Computed values

CuMn₂Te₂ (P4mm, #99) was studied in r2SCAN, where its largest atomic moment equals 4.01 μB, its magnetisation equals 0.00 T, its size of the spin polarisation at Fermi level equals 0.00 % and its lead of parallel spins over the best other order equals -110 meV per magnetic atom.
Sc₂WMn₆ (I4₁/amd, #141) was studied in PBEsol, where its largest atomic moment equals 0.66 μB, its magnetisation equals 0.36 T, its size of the spin polarisation at Fermi level equals 33 % and its lead of parallel spins over the best other order equals 9 meV per magnetic atom.
Co₂Pd₂Zn₃ (I4/mmm, #139) was studied in r2SCAN, where its shear modulus equals 58 GPa and its Young's modulus equals 154 GPa.
YTa3N6 (R3) was studied in r2SCAN, where its net moment equals 0.0 μB/atom.
Within derived from r2SCAN and from the RPA on formation and cohesion (on r2SCAN's orbitals), Hf₂Zr₂CN₃ (R3̄m, #166) is found to have a disagreement between the RPA's formation energy and the functional's of 0.09 eV per atom.
Within r2SCAN, BaAu₂NbS₄ (P1, #1) is found to have a volume of 24 Å³/atom.
Cr2Ge3O10 (Cm) was studied in r2SCAN+U+rVV10, where its energy of formation equals -2.0 eV/atom.
Within r2SCAN, Mn₂Fe₂Ir₂AlB₂ (Cmmm, #65) is found to have a density of 10.78 g/cm³, an energy above competing phases of 65 meV/atom, a cohesive energy of 5.57 eV/atom and a states at Fermi level of 0.29 per eV per atom.